DFT results

Crystal & Space group & Case & Theory & Calculated electronic band gap [eV] \\
\hline
Li10P2Se12Si & P42mc, tetragonal & uniaxial [100] strain of -0.5% & HISS & 2.87 \\